Calculated properties

With r²SCAN+D3(BJ), we obtain for the (010) face of intermetallic Mg5Rh6Sn (Cmmm) (slab thickness = 13.1 Å) (remark: doubtful) an average DOS within approximately ±0.2 eV of the Fermi level of 0.481 states/eV per atom.

With PET-OMAD-S (machine-learned potential), we obtain for the (111) surface of MgGa3 (Pm-3m) (9.5 Å film) a specific surface energy of 0.5 J/m2.